Q: What does HSE06 give for a Ga vacancy with added H near the interface of amorphous SiO2 on β-Ga2O3(-201) (at a depth of 2.5 Å inside the β-Ga2O3, measured from interface 1) (remark: one site in one model; includes a wider rearrangement of the stack; this method missed its lab check)?
A: The ε(+2/+1) above the β-Ga2O3 valence band maximum is 1.41 eV, the ε(+1/0) above the β-Ga2O3 valence band maximum is 1.42 eV and the ε(0/-2) above the β-Ga2O3 valence band maximum is 2.26 eV.

Q: What does HSE06-D3(BJ)//r2SCAN+rVV10 give for the etch step F2(g) → F (on a further Ge) + F (on a further H), with the surface's Ge-Ge and Ge-H parted, which frees HF, with the surface's Ge-Ge formed (the first reaction of F2 near the Ge-Ge back bond of (*Ge)(*GeH)GeF2; once the site has reacted with 1 HF) on Ge(110) surface with each topmost Ge atom bonded to one H atom (cell area 1.36 nm²) (remark: its k-points omit Γ, so the gap may be too wide)?
A: The theoretical gap between the highest occupied and lowest unoccupied levels of the thin slab before reaction, including surface states is 2.41 eV, the E_HOMO (slab, before reaction, vs. vacuum) is -5.42 eV, the energy of the lowest unoccupied state of the initial slab, referenced to vacuum is -3.01 eV and the theoretical bandgap of the thin slab with surface states in the adsorbed-product configuration is 1.82 eV.

Q: What does RPBE//rev-vdW-DF2 give for Al(CH3)2* → Al(CH3)* + CH3* on aluminum-terminated D0₂₃-phase ZrAl3(110) (remark: this method puts whole depositions too far uphill)?
A: The reaction energy with each species adsorbed separately is -0.23 eV.

Q: What does r2SCAN give for oxygen vacancy in amorphous In–Zn–O (In:Zn = 1:2) (no. of sampled sites that can trap electrons: 26, Fermi level position: CBM) (remark: a learned potential made the glass; not checked against measurements)?
A: The percentage of sites with q = 0 as the lowest-energy charge state is 4 %.

Task: estimate the HSE06 on r2SCAN geometries result for a Ga atom (with a share of the trapped electrons; neighbours O at 1.88, 1.90 and 1.95 Å; nearest metal In at 2.61 Å; 2.33 Å from the defect) at interstitial H (charge -1; as a hydroxyl; nearest metals Ga at 2.3 Å, In at 2.4 Å, Ga at 2.6 Å, In at 2.6 Å and In at 3.4 Å) in a-In-Ga-O (cation ratio In:Ga = 3:1) (remark: such values missed their lab check; a learned potential made the glass; it may ionize in a larger cell; metals trap two of the electrons, and in HSE06 such forms are almost never as stable as charge +1; the sign means little, as η is near 1).
Answer: ⁷¹Ga quadrupole coupling C_Q (eQV_zz/h) 17.4 MHz and ηQ 0.91

Q: What does PBEsol give for interstitial gold (Au_i) diffusion in ZrSiO4 (space group I4_1/amd, no. 141) (path: the lowest for long-range travel along one line, charge -1) (remark: a rival form or path lies close; not checked against measurements)?
A: The lowest principal value of the elastic dipole difference, saddle point minus orientation-averaged ground state (positive = expansive) is -2.6 eV, the ΔP2 (ΔP1 ≤ ΔP2 ≤ ΔP3), principal values of the saddle-point elastic dipole minus the orientation-averaged ground-state dipole, positive = expansive is 0.4 eV and the highest principal value of the activation elastic dipole tensor (saddle point minus orientation-averaged ground state, positive for expansion) is 3.6 eV.

Q: What does HSE06 give for a hydrogen atom occupying a fluorine lattice site (H_F) in β-YF3 (site 8d, coordination Y ×3, F ×8, d_avg = 2.55 Å) (remark: a charge may not be stable; the carriers may be the host's own; the host's gap may be too narrow)?
A: The transition level (-3/-4) above Ev is 9.97 eV and the transition level (-3/-4) below Ec is 0.26 eV.

Q: What does HSE06 give for O on P's site in InAlP2 (space group P-4m2) (with the pure elements as reservoirs) (remark: not checked against measurements)?
A: The defect formation energy at mid-gap is -1.25 eV, the most stable charge state with the Fermi level at midgap is -1 e, the defect formation energy at the valence band maximum (q = +1) is -2.30 eV and the defect formation energy at the valence band maximum (q = -1) is -0.11 eV.

Task: estimate the r2SCAN+rVV10 result for the band of the symmetric C-H stretch of CH3 bonded to Si (3 modes per cell) at the reacting site before the step O-SiMe3* + WF6 → O-WF5* + SiMe3F (earlier: SiMe3(NMe2) binds at O-H and loses NMe2 as HNMe2) on OH-terminated α-cristobalite SiO2(101) with 4.9 single Si-OH groups per nm² (1.6 nm² surface cell).
Answer: mean length of the bonds involved in the stretch 1.095 Å and Cartesian force constant of the bonded pair projected onto the bond axis 30.0 eV/Å²

Task: estimate the RPBE//rev-vdW-DF2 result for hydrogen abstraction from HCOOH* by acac*, yielding HCOO* and Hacac*, on Pt(111) (Hacac: acetylacetone (enol), acac: acetylacetonate) (remark: not checked against measurements).
Answer: reaction energy with each species adsorbed separately -0.18 eV

Q: What does LDA give for Be/Ge co-substituted AlN in the layered hexagonal phase, kept flat, with cation-site fractions of 4.17% and 4.17%, respectively (0 GPa, Al44Be2Ge2N48 quasirandom supercell, single configuration) (remark: not checked against measurements)?
A: The total energy relative to the wurtzite structure is 211.3 meV per formula unit.

Task: estimate the r2SCAN+rVV10 result for isolated Re atom on defective free-standing ML 1T-TiS2 (one V_S, upper S sublayer) (remark: not checked against measurements; a trap on the path costs more to leave).
Answer: top-to-bottom penetration barrier (Eb) from the as-landed adsorbed state 0.56 eV and permeation barrier through the sheet from the lower side, relative to the adsorption site where the atom lands 1.13 eV

Task: estimate the transition-state theory on r2SCAN+rVV10 result for the reaction Ge-Se + HF → Ge-F + H-Se of one molecule with one Ge-Se bond in amorphous-phase GeSe (for a representative 2.4 Å Ge–Se bond, attacked Ge coordinated by 2 Se and 2 Ge, leaving Se by 2 Ge, Ge–Se–Ge angle 96°) (remark: not checked against measurements; a learned potential made the glass; may be several orders of magnitude too high; the attacked bond doesn't fully break; no tunnelling or back reaction).
Answer: log₁₀ k (k in s⁻¹, from the reactant complex, 25 °C) -9.5 and common logarithm of the rate per bond in s⁻¹ at sorption equilibrium with 1 bar of gas at 25 °C -10.4

Task: estimate the r2SCAN+rVV10 result for Si-doped tetragonal Hf0.25Zr0.75O2 (P42/nmc) with 3.12% of the cation sites substituted (0 GPa, Zr24Hf7SiO64 quasirandom supercell, single configuration) (remark: not checked against measurements).
Answer: shortest lattice parameter of the pseudocubic cell 5.066 Å, intermediate edge length of the pseudocubic cell 5.066 Å and largest of the three pseudocubic cell lengths 5.190 Å

Q: What does ωB97M-V/SMD//B3LYP-D4 with 12 explicit outer waters and a learned potential's vibrations give for the aqueous conversion of [Cu(C6H8N3O2)(H2O)] (trigonal planar, singlet, ligand bound by 1 amine N and 1 ring N, protonated at ring N) to [Cu(C6H8N3O2)(H2O)] (T-shaped, singlet, ligand bound by 1 amine N and 1 ring N, protonated at ring N) (ligand, in any protonation state: L-histidinate) (remark: not checked against measurements; unsure by about 10 kJ/mol)?
A: The standard Gibbs free energy change at 25 °C is 5.0 kJ/mol.

Q: What does RPBE + harmonic transition-state theory on rescaled r2SCAN geometries and vibrations give for interstitial helium (He_i) diffusion in IrSi (space group Pnma, no. 62) (migrating helium ejects and replaces a lattice silicon atom, in the [001] direction, where transport is slowest) (remark: not checked against measurements; the barrier within one plane is at rougher settings; one hop wasn't confirmed by a DFT saddle, so a barrier may be higher; most of the impurity would be trapped at vacancies, so a measured diffusivity would be lower)?
A: The log₁₀ D (D in m²/s) at 100 °C is -24.7, the log₁₀ D (D in m²/s) at 400 °C is -16.0, the log₁₀ D (D in m²/s) at 800 °C is -12.0, the diffusion Ea (local Arrhenius slope, 400 °C) is 1.45 eV and the common logarithm of the diffusion frequency factor D₀ in m²/s at 400 °C is -5.2.

Q: What does ωB97M-V//r2SCAN+rVV10 give for the reaction GeH4(g) → GeH3* + H* (dissociative adsorption; GeH3 goes to the In atom and H to the As atom) at two bonded surface atoms (bare In and bare As) on clean InAs(110) (1.57 nm² cell) (remark: r2SCAN+rVV10 missed its lab check on barriers)?
A: The activation energy with respect to the adsorbed reactant is 1.59 eV, the ΔETS with reactants at infinite separation as reference is 1.22 eV, the reverse activation energy is 1.43 eV and the overall reaction barrier, maximum energy rise from any state to a subsequent state is 1.59 eV.

Q: What does RPBE on r2SCAN geometries give for solute V atoms in NiAl (space group Pm-3m, no. 221) (chemical-potential range limited by precipitation of the pure elements or by vacancies forming spontaneously, without other compounds as competing phases) (remark: the same calculation in r2SCAN missed its lab check; this route is in doubt)?
A: The activation energy for Ni-vacancy-mediated diffusion at equilibrium under Ni-rich conditions, referenced to the most stable site is 5.06 eV and the Al-rich equilibrium activation enthalpy of diffusion via V_Ni, with its most stable site as the zero of energy is 2.38 eV.

Task: estimate the ωB97M-V//ωB97X-D3(BJ) result for the reaction MoOCl3(g) + Si2Cl6(g) → MoO(SiCl3)Cl2(g) + SiCl4(g).
Answer: Eckart tunnelling correction κ for the highest-energy TS at 100 °C 1, Eckart tunnelling correction κ for the highest-energy TS at 200 °C 1, Eckart tunnelling correction κ for the highest-energy TS at 300 °C 1 and Eckart tunnelling correction κ for the highest-energy TS at 400 °C 1

Q: What does binary-encounter-Bethe (BEB) theory on G0W0 levels//ωB97X-D3(BJ) give for gaseous ZnI (name: zinc monoiodide) (remark: not checked against measurements)?
A: The total cross section for ionization by electron impact at 70 eV is 9.13 Å², the total cross section for ionization by electron impact at 100 eV is 8.49 Å², the total cross section for ionization by electron impact at 200 eV is 6.58 Å², the total cross section for ionization by electron impact at 500 eV is 4.00 Å² and the total cross section for ionization by electron impact at 1000 eV is 2.52 Å².

Q: What does r2SCAN+rVV10 give for a free-standing (101) film of 8 cation layers cut from polar orthorhombic (Pca21) HfO2 (polar axis c, with 3 × (O added as a peroxide) on each face per 36 Å² cell) (remark: not checked against measurements; includes the effect of the field from its faces' net charge; the bare film is only metastable)?
A: The surface peroxide formation energy E_f per extra O atom (bare slab reference, O2 reservoir, negative if favorable) is 0.184 eV.

Task: estimate the r2SCAN+rVV10//rev-vdW-DF2 result for solid Y(C13H28N3)3 (C13H28N3 has SMILES CC(C)N=C([N-]C(C)C)N(C(C)C)C(C)C) (hypothetical molecular crystal built by substitution into the Ce analogue's structure, P21/c, 4 f.u. per primitive cell) (remark: the same calculation in rev-vdW-DF2 missed its lab check on differences between like compounds).
Answer: vibrationless sublimation energy Δ_subE at 0 K 188.3 kJ/mol and sublimation enthalpy at 298 K, estimated as the static lattice energy magnitude minus 2RT 183.4 kJ/mol

Q: What does rev-vdW-DF2 give for Ru(C6H6)(tmm) adsorbed on Ru(0001) precovered with 7.5 NH per nm² (1.59 nm² cell, tmm: trimethylenemethane) (remark: the layer has a lower arrangement that the search missed)?
A: The net atoms-in-molecules (AIM) charge of the adsorbate is -0.33 e, the adsorption-induced work function shift Δφ is 0.15 eV and the ω_max of the adsorbate (harmonic) is 3130 cm-1.

Q: What does r2SCAN give for an O atom (bonded to 2 In, 1 Ga and 1 Zn; 3.39 Å from the defect) at an O vacancy holding one H (charge -1; as H on metal; the missing O was bonded to 3 In and 1 Ga; nearest metals Ga at 1.8 Å, In at 2.2 Å, In at 2.4 Å, In at 2.5 Å and Ga at 3.4 Å) in a-InGaZnO (In:Ga:Zn = 2:1:2) (remark: such values missed their lab check; a learned potential made the glass; it may ionize in a larger cell; metals trap two of the electrons, and in HSE06 such forms are almost never as stable as charge +1; the sign means little, as η is near 1)?
A: The electric quadrupole coupling constant C_Q of the O-17 nucleus is 1.33 MHz and the ηQ is 0.98.

Task: estimate the PBE0-D3(BJ)//ωB97X-D3(BJ) result for the exchange reaction SiCl(CH3)3(g) + GeH4(g) → SiHCl(CH3)2(g) + GeH3CH3(g) (remark: not checked against measurements).
Answer: enthalpy change of the reaction at 298 K 25.2 kJ/mol

Task: estimate the r2SCAN ΔSCF result for Mg on Ti's site next to Nb on Ti's site in tetragonal SrTiO3 (space group I4/mcm) (charge -1, atom: Nb with 6 O at 1.90 to 2.01 Å, part of the defect) (remark: such values missed their lab check, which had only other elements).
Answer: Nb 3d XPS chemical shift vs. Nb on the Ti site (q = +1) -0.08 eV, initial-state Nb 3d binding-energy shift with respect to the Nb_Ti defect with charge +1 -0.13 eV and final-state contribution to the Nb 3d core-level shift relative to Nb on the Ti site in charge state +1 0.05 eV

Task: estimate the RPBE//r2SCAN+rVV10 result for the ligand transfer F* + SiCl4 → Cl* + SiFCl3, which hands Cl to a top Al atom (originally bonded to 5 F) on (01-12) surface of α-AlF3 at its pentacoordinate site (1.92 nm² supercell) (remark: r2SCAN+rVV10 missed its lab check on barriers).
Answer: reaction barrier with respect to the adsorbed reactant 0.83 eV, saddle-point energy relative to the separated reactants 1.22 eV and ETS − E_products(ads) 0.27 eV

Q: What does r2SCAN give for sphalerite-type GaN with Zn and Mo occupying 25% and 8.33% of the cation sublattice, respectively (0 GPa, Ga32Zn12Mo4N48 quasirandom supercell, single configuration) (remark: not checked against measurements)?
A: The a lattice parameter is 4.546 Å.

Task: estimate the r2SCAN result for Si3Ge (space group P-4m2) in which Ga replaces 0.694% of the Si atoms (2.5×10²⁰ cm⁻³) (ordered alloy, neutral dopant supercell, mm2 site bonded to 2 Si and 2 Ge, cell not relaxed after doping (undoped r2SCAN lattice), no spin-orbit) (remark: not checked against measurements; another form is close in energy, and other methods may prefer it).
Answer: EV − EF 0.155 eV and depth of EF below the CB edge 0.667 eV

Task: estimate the r2SCAN result for fluorine substituting for oxygen in amorphous gallium zinc oxide with Ga:Zn = 5:1 (q = +1, fluoride, d(F–Ga) = 1.95 Å, 2.15 Å, 2.18 Å) (remark: a learned potential made the glass).
Answer: highest harmonic vibrational frequency of the defect atoms (host fixed) 390 cm-1 and Bader charge of that F -0.79 e

Q: What does PBEsol on HSE06 geometries give for an O vacancy (charge +2; 2.5 Å into the amorphous SiO2 from the interface at the Ga face (0001) of GaN; nearest its centre are Si at 2.1 Å, O at 2.3 Å and O at 2.4 Å) in a stack of SiO2 on the polar faces of GaN (remark: atoms' shifts narrowly missed their lab check; one small model of the interface; a bond of the stack has broken; this charge may be bound only by the small cell)?
A: The defect-induced Ga 2p core-level binding energy shift (initial-state approximation, single atom at 3.8 Å from the defect centre, lower-valued of 2 groups there) is 0.62 eV, the change in Ga 2p binding energy on introducing the defect (initial-state model, single atom, higher in value of 2 kinds of site 3.8 Å from the defect centre) is 0.73 eV, the defect-induced O 1s BE shift in the initial-state approximation (one atom, 3.8 Å from the defect center) is 0.89 eV, the defect-induced Ga 2p BE shift in the initial-state approximation (one atom, 3.9 Å from the defect center) is 0.83 eV and the defect-induced Si 2p BE shift in the initial-state approximation (one atom, 4.0 Å from the defect center) is 0.70 eV.

Task: estimate the ωB97X-D3(BJ) result for the transition state of the gas-phase ligand exchange Pt(acac)2 + Al(CH3)2Cl → Pt(acac)Cl + Al(acac)(CH3)2 (singlet path, step 2 of 2; acac: acetylacetonate).
Answer: r_Al–O (bond formed during the reaction) 1.85 Å and Mayer bond index of the Al-O bond that the reaction creates 0.77